According to r2SCAN, HfCoIrSi2 (space group Cmme) has a computed band-gap energy of 0.0 eV. According to PBE0@PBE, AlB₃N₄ (space group #215) has a computed band-gap energy of 5.6 eV.